First-principles data

At the r2SCAN meta-GGA level, the Mn-Ru-Pd compound Mn2RuPd9 (space group P-3m1) shows a theoretical density of 10.86 g/cm^3, an energy relative to competing phases of 54 meV per atom, a cohesive energy per atom of 4.34 eV per atom and a D(EF) of 0.67 per eV per atom.
At the r2SCAN+U level, Mn4KNCl6 (space group Pma2) shows a theoretical density of 2.74 g/cm^3 and an energy relative to competing phases of 34 meV per atom.
At the r2SCAN+rVV10 level, Pa3VSb5 (protactinium vanadium antimonide) (space group P63/mcm) shows a theoretical density of 10.02 g/cm^3, an energy relative to competing phases of -20 meV per atom, a cohesive energy per atom of 5.00 eV per atom and a D(EF) of 0.47 per eV per atom.
At the r2SCAN+U level, KCoO2 (space group P212121) shows a theoretical density of 3.45 g/cm^3. When KCoO2 (tetragonal, P4/nmm) is measured, the density is 3.65 g/cm³ (powder, directly measured, not X-ray density).
At the r2SCAN+rVV10 level, CsReF4 (space group I4/mcm) shows a theoretical density of 5.52 g/cm^3, an energy relative to competing phases of 322 meV per atom and a cohesive energy per atom of 4.34 eV per atom.
According to r2SCAN meta-GGA, K2PtC2 (space group P63/mmc) has a theoretical density of 4.21 g/cm^3, an energy relative to competing phases of 52 meV per atom and a cohesive energy per atom of 4.65 eV per atom.
According to r2SCAN+rVV10, Al2TiO5 (aluminum titanium oxide) (space group Cc) has a theoretical density of 4.07 g/cm^3, an energy relative to competing phases of 21 meV per atom and a cohesive energy per atom of 6.68 eV per atom. When Al2TiO5 (Cmcm) is measured, the density is 3.68 g/cm³ (theoretical full density).
At the r2SCAN+rVV10 level, double perovskite BiNaCs2Cl6 shows a theoretical density of 3.78 g/cm^3, an energy relative to competing phases of -12 meV per atom and a cohesive energy per atom of 3.25 eV per atom.
At the r2SCAN meta-GGA level, Lu12Ni5Al2 (space group Imm2) shows a theoretical density of 9.62 g/cm^3, an energy relative to competing phases of 60 meV per atom, a cohesive energy per atom of 4.65 eV per atom and a D(EF) of 0.60 per eV per atom.
At the r2SCAN+rVV10 level, pyrite-type RhTe2 shows a theoretical density of 8.78 g/cm^3, an energy relative to competing phases of 24 meV per atom, a cohesive energy per atom of 4.07 eV per atom and a D(EF) of 0.65 per eV per atom. In the lab, it shows a density of 8.84 g/cm³ (pyrite, polycrystal).
According to r2SCAN+rVV10, Ba2HfTe4 (barium hafnium telluride) (space group Cmmm) has a theoretical density of 5.23 g/cm^3 and a cohesive energy per atom of 4.52 eV per atom.
According to DFT (PBE), T2-Ta5SiB2 (space group I4/mcm) has a theoretical density of 14.03 g/cm^3, an energy relative to competing phases of -45 meV per atom, a cohesive energy per atom of 7.89 eV per atom and a D(EF) of 0.33 per eV per atom.
According to rev-vdW-DF2, As2Te3 (space group Cc) has a theoretical density of 5.95 g/cm^3, an energy relative to competing phases of 63 meV per atom and a D(EF) of 0.02 per eV per atom. As measured, As2Te3 (monoclinic, C2/m) has a density of 6 g/cm³ (single crystal, 293 K).
At the r2SCAN meta-GGA level, the Na-Mn-Bi compound Na2MnBi2 (space group Ibam) shows a theoretical density of 5.56 g/cm^3, an energy relative to competing phases of 157 meV per atom, a cohesive energy per atom of 2.20 eV per atom and a D(EF) of 0.37 per eV per atom.
At the DFT (PBE) level, KLiBe2Cl6 (potassium lithium beryllium chloride) (space group C2/c) (NM calculation) shows a theoretical density of 2.02 g/cm^3 and a cohesive energy per atom of 3.50 eV per atom.
According to DFT (PBE), Cr3N2 (space group I4/mmm) has a theoretical density of 6.54 g/cm^3, an energy relative to competing phases of 95 meV per atom, a cohesive energy per atom of 4.93 eV per atom and a D(EF) of 0.69 per eV per atom.